According to CHGNet 0.3.0 (machine-learned potential), Mn₄TiTaB₂ [Amm2, #38] (+2.4% [100] uniaxial strain) (remark: doubtful: it relaxed to a cell whose proportions differ from the given one's by over 8%) has an E(ε) − E(0) of 2.885 meV atom⁻¹ and a σ (uniaxial, tension positive) of 3.675 GPa.
According to GGA-PBEsol, ScBiO3 [Cc] (+0.75% uniaxial strain along [001]) has an E(ε) − E(0) of 0.357 meV atom⁻¹ and a σ (uniaxial, tension positive) of 1.323 GPa.
At the PET-OMat-S (machine-learned potential) level, L12 Mn3Ge [Pm-3m] (-0.8% biaxial strain in the (111) plane) shows an E(ε) − E(0) of 1.799 meV atom⁻¹ and a mean in-plane stress σ_∥ (positive = tensile) of -2.946 GPa.
According to SevenNet-0 (machine-learned potential), ZrBa₂S₂Te₂ [I4/mmm, #139] (+3% [001] uniaxial strain) has an E(ε) − E(0) of 3.227 meV atom⁻¹ and a σ (uniaxial, tension positive) of 0.990 GPa.
According to PET-OMAD-S (machine-learned potential), AuAl [P21/m] (+1.5% uniaxial strain along [001], other dimensions held) (remark: doubtful: it relaxed to a cell whose proportions differ from the given one's by over 8%) has an E(ε) − E(0) of 1.767 meV atom⁻¹ and a σ (uniaxial, tension positive) of 2.176 GPa.
According to MACE-MPA-0 (machine-learned potential), NbMo7 [P4/mmm] (+1.2% shear strain between [100] and [001]) has an E(ε) − E(0) of 0.577 meV atom⁻¹ and a shearing stress (τ) of 0.967 GPa.
At the rev-vdW-DF2 level, PdSiSe₃ [C2/m, #12] (-2% [100] uniaxial strain) shows an E(ε) − E(0) of 0.819 meV atom⁻¹ and a σ (uniaxial, tension positive) of -0.514 GPa.
According to GGA-PBEsol, SrPdCu4 [P-6m2] (-1.5% biaxial strain in the (0001) plane) has an E(ε) − E(0) of 5.002 meV atom⁻¹ and a mean in-plane stress σ_∥ (positive = tensile) of -2.731 GPa.
According to SevenNet-0 (machine-learned potential), L12 Pt₃Fe [Pm3̄m, #221] (+0.8% isotropic strain within the (001) plane) (remark: not the ground state) has an E(ε) − E(0) of 0.981 meV atom⁻¹ and a mean in-plane stress σ_∥ (positive = tensile) of 1.332 GPa.
At the GFN1-xTB (tight binding) level, nevskite (bismuth monoselenide) (sheared by +1.5% between the [112̄0] and [0001] axes) shows an E(ε) − E(0) of 0.534 meV atom⁻¹ and a shearing stress (τ) of 0.443 GPa.
At the EAM (force field) level, FePt2Pd6 [C2/m] (+3% shear strain between [001] and [010]) shows an E(ε) − E(0) of 3.513 meV atom⁻¹ and a shearing stress (τ) of 2.604 GPa.
At the rigid-ion Morse (force field) level, TiCaGe₂O₇ [C2, #5] (+1% isotropic strain within the (001) plane) shows an E(ε) − E(0) of 1.578 meV atom⁻¹ and a mean in-plane stress σ_∥ (positive = tensile) of 1.984 GPa.
At the GFN1-xTB (tight binding) level, ordered In₀.₂₅Ga₀.₇₅N [R3m, #160] (sheared by +4.5% between the [0001] and [11̄00] axes) shows an E(ε) − E(0) of 3.619 meV atom⁻¹ and a shearing stress (τ) of 1.863 GPa.
According to r²SCAN, SnGaCuSe₄ [I4̄, #82] (-2% isotropic strain within the (001) plane) has an E(ε) − E(0) of 3.900 meV atom⁻¹ and a mean in-plane stress σ_∥ (positive = tensile) of -1.244 GPa.
At the GGA-PBEsol level, ordered HfGe₀.₅Si₀.₅O₄ [I4̄, #82] (+1% isotropic strain within the (001) plane) shows an E(ε) − E(0) of 2.929 meV atom⁻¹ and a mean in-plane stress σ_∥ (positive = tensile) of 4.973 GPa.
At the GFN1-xTB (tight binding) level, ordered GaP₀.₅As₀.₂₅Sb₀.₂₅ [P3m1, #156] (ε_biax = +3% in the (0001) plane, all other strains zero) shows an E(ε) − E(0) of 18.66 meV atom⁻¹ and a mean in-plane stress σ_∥ (positive = tensile) of 3.805 GPa.
At the SevenNet-0 (machine-learned potential) level, CaCu3PdZn2 [Fmm2] (+1.6% biaxial strain in the (001) plane) shows an E(ε) − E(0) of 2.808 meV atom⁻¹ and a mean in-plane stress σ_∥ (positive = tensile) of 1.707 GPa.
According to PET-OMAD-S (machine-learned potential), BaAs3 [C2/m] (+1% uniaxial strain along [001]) has an E(ε) − E(0) of 0.396 meV atom⁻¹ and a σ (uniaxial, tension positive) of 0.471 GPa.
According to rigid-ion Morse (force field), Ti₃SrBa₂O₉ [Cm, #8] (sheared by +3% between the [001] and [100] axes) (remark: doubtful) has an E(ε) − E(0) of 4.511 meV atom⁻¹ and a shearing stress (τ) of 3.834 GPa.
According to MACE-MPA-0 (machine-learned potential), CuUAs₂ [P4/nmm, #129] (+1.5% isotropic strain within the (001) plane) has an E(ε) − E(0) of 3.948 meV atom⁻¹ and a mean in-plane stress σ_∥ (positive = tensile) of 2.202 GPa.
At the GFN1-xTB (tight binding) level, InPd₇ [I4/mmm, #139] (-1.5% [001] uniaxial strain) shows an E(ε) − E(0) of 1.079 meV atom⁻¹ and a σ (uniaxial, tension positive) of -0.781 GPa.
According to SOGGA, SnPbSeTe [Pmm2, #25] (+2.4% isotropic strain within the (001) plane) has an E(ε) − E(0) of 9.131 meV atom⁻¹ and a mean in-plane stress σ_∥ (positive = tensile) of 2.080 GPa.
According to MS-B86bl, ordered Hg₀.₂₅Zn₀.₇₅S₀.₂₅Te₀.₇₅ [R3m, #160] (+1.5% isotropic strain within the (0001) plane) has an E(ε) − E(0) of 2.582 meV atom⁻¹ and a mean in-plane stress σ_∥ (positive = tensile) of 1.244 GPa.
At the PET-OMat-S (machine-learned potential) level, MnCr₂ [C2/m, #12] (+1.5% isotropic strain within the (010) plane) shows an E(ε) − E(0) of 5.360 meV atom⁻¹ and a mean in-plane stress σ_∥ (positive = tensile) of 4.841 GPa.